A Mo atom (bonded to 6 F, and to O of the surface) of intact adsorbed MoF6 on a-Al2O3 (7.2 OH/nm²) (coverage 0.90 × 10¹⁴ cm⁻²) was studied in r2SCAN+rVV10 (remark: one small patch, and a learned potential made the glass; the surface is metastable, as it has a lower form; includes a rearrangement of the slab; at best metastable, as a reacted form is lower; a bond of the surface opens), where its shortest bond length Mo-F equals 1.85 Å, its longest bond length Mo-F equals 2.12 Å, its bond length Mo-O (to the surface) equals 1.84 Å and its height above the adsorbate-free surface's top heavy atom equals -0.3 Å.